Calculated properties

Cr₃Ge (Pm3̄n), Ga_Cr, 1 in 24; r2SCAN meta-GGA; substitution energy 1.29 eV
cubic TiC; r2SCAN meta-GGA; density of states within about 0.4 eV of the Fermi level 0.126 states/eV per atom